Computed values

* γ-BWO, temperature: 300: DFT-r2SCAN lattice thermal conductivity along c at 300 K by the Boltzmann equation in r2SCAN 2.39 W/(m K)
* InB3O6 in Ibam, temperature: 300: DFT-r2SCAN lattice thermal conductivity along c at 300 K by the Boltzmann equation in r2SCAN 6.32 W/(m K)